Simulation summary

Formula, System, Theory, Remark, Initial-state In 1s core-level binding energy shift relative to the In average in the defect-free film [eV], Initial-state In 1s core-level shift (CLS) from the same atom's binding energy in the pristine structure [eV]
amorphous In-Ga oxide (In:Ga = 2:1), "In atom (with a share of the trapped electrons; neighbours O at 2.09, 2.14, 2.22 and 2.40 Å; nearest metal In at 2.76 Å; 2.55 Å from the defect) at interstitial H (charge -1; as a hydroxyl; nearest metals Ga at 2.5 Å, In at 2.5 Å, In at 2.9 Å, In at 2.9 Å and Ga at 2.9 Å)", r²SCAN, "not checked against measurements; a learned potential made the glass; metals trap two of the electrons, and in HSE06 such forms are almost never as stable as charge +1; includes a lasting rearrangement of the glass; without the cell's charged background, about 0.2 eV higher per unit of positive charge; with the core hole its sign may differ", 0.46, -0.05
amorphous In-Zn oxide (In:Zn = 5:1), "In atom (bonded to 5 O; 3.47 Å from the defect) at an O vacancy holding two H (charge 0; as two H on metals; the missing O was bonded to 3 In; nearest metals In at 1.8 Å, In at 2.3 Å, In at 2.4 Å, In at 3.1 Å and In at 3.3 Å)", r²SCAN, not checked against measurements; a learned potential made the glass; with the core hole its sign may differ, 0.01, 0.23
amorphous phase of In-Ga-Zn-O with 4:1:1 cation stoichiometry, "In atom (bonded to 5 O; 3.92 Å from the defect) at an O vacancy with one H 4.0 Å away (charge -1; as H on metal; the missing O was bonded to 4 In; the metals nearest to the vacant site are In at 1.7 Å, In at 1.9 Å, In at 2.0 Å, Zn at 3.7 Å and Ga at 3.8 Å)", r²SCAN, "not checked against measurements; a learned potential made the glass; metals trap two of the electrons, and in HSE06 such forms are almost never as stable as charge +1; without the cell's charged background, about 0.2 eV higher per unit of positive charge; with the core hole its sign may differ", -0.14, 0.00
In-Zn-O in the amorphous phase (In:Zn at. ratio 2:1), "In atom (bonded to 6 O; to 5 O without the defect; 3.70 Å from the defect) at an O vacancy holding one H (charge +1; as H on metal; the missing O was bonded to 4 In and 1 Zn; nearest metals Zn at 2.1 Å, In at 2.3 Å, In at 2.3 Å, In at 2.5 Å and In at 2.7 Å)", r²SCAN, "not checked against measurements; a learned potential made the glass; without the cell's charged background, about 0.2 eV higher per unit of positive charge; with the core hole its sign may differ", 0.04, -0.05
amorphous In-Ga-Zn oxide (In:Ga:Zn = 3:1:1), "In atom (bonded to 4 O; 3.07 Å from the defect) at an O vacancy with one H 3.6 Å away (charge -1; as H on metal; the missing O was bonded to 3 In; the metals nearest to the vacant site are Ga at 1.7 Å, In at 1.7 Å, In at 2.3 Å, In at 3.1 Å and In at 3.1 Å)", r²SCAN, "not checked against measurements; a learned potential made the glass; it may ionize in a larger cell; metals trap two of the electrons, and in HSE06 such forms are almost never as stable as charge +1; without the cell's charged background, about 0.2 eV higher per unit of positive charge; with the core hole its sign may differ", 0.14, -0.07
In2O3 in the amorphous phase, "In atom (with a share of the trapped electrons; neighbours O at 2.03, 2.18 and 2.26 Å; nearest metal In at 2.77 Å; 2.91 Å from the defect) at interstitial H (charge -1; as a hydroxyl; nearest metals In at 2.7 Å, In at 2.8 Å, In at 2.9 Å, In at 3.2 Å and In at 3.7 Å)", r²SCAN, "not checked against measurements; a learned potential made the glass; metals trap two of the electrons, and in HSE06 such forms are almost never as stable as charge +1; without the cell's charged background, about 0.2 eV higher per unit of positive charge; with the core hole its sign may differ", 0.77, 0.54
In-Ga-O in the amorphous phase (In:Ga at. ratio 3:1), "In atom (bonded to 6 O; 3.95 Å from the defect) at an O vacancy holding one H (charge +1; as H on metal; the missing O was bonded to 3 In and 1 Ga; nearest metals In at 2.0 Å, In at 2.4 Å, Ga at 2.5 Å, In at 2.6 Å and In at 2.8 Å)", r²SCAN, "not checked against measurements; a learned potential made the glass; includes a lasting rearrangement of the glass; without the cell's charged background, about 0.2 eV higher per unit of positive charge; with the core hole its sign may differ", 0.18, 0.04
In-Zn-O in the amorphous phase (In:Zn at. ratio 1:1), "In atom (bonded to 6 O; 3.44 Å from the defect) at an O vacancy with one H 2.3 Å away (charge -1; as H on metal; the missing O was bonded to 1 In and 3 Zn; the metals nearest to the vacant site are In at 1.5 Å, Zn at 1.7 Å, Zn at 1.9 Å, Zn at 2.4 Å and Zn at 3.4 Å)", r²SCAN, "not checked against measurements; a learned potential made the glass; it may ionize in a larger cell; metals trap two of the electrons, and in HSE06 such forms are almost never as stable as charge +1; without the cell's charged background, about 0.2 eV higher per unit of positive charge; with the core hole its sign may differ", -0.04, -0.10
amorphous In-Ga-Zn oxide (In:Ga:Zn = 10:1:1), "In atom (bonded to 4 O and 1 H; to 5 O without the defect; 1.93 Å from the defect) at an O vacancy holding two H (charge +2; as one H on metal and a hydroxyl; the missing O was bonded to 2 In and 1 Ga; nearest metals Ga at 1.8 Å, In at 2.0 Å, In at 2.3 Å, In at 3.2 Å and In at 3.5 Å)", r²SCAN, "not checked against measurements; a learned potential made the glass; without the cell's charged background, about 0.2 eV higher per unit of positive charge; with the core hole its sign may differ", 0.30, 0.43
amorphous phase of In-Ga-Zn-O with 2:1:2 cation stoichiometry, "In atom (bonded to 5 O; 2.79 Å from the defect) at interstitial H (charge -1; as a hydroxyl; nearest metals Zn at 2.5 Å, In at 2.7 Å, In at 2.8 Å, In at 3.0 Å and Zn at 3.1 Å)", r²SCAN, "not checked against measurements; a learned potential made the glass; metals trap two of the electrons, and in HSE06 such forms are almost never as stable as charge +1; includes a lasting rearrangement of the glass; without the cell's charged background, about 0.2 eV higher per unit of positive charge; with the core hole its sign may differ", 0.42, 0.39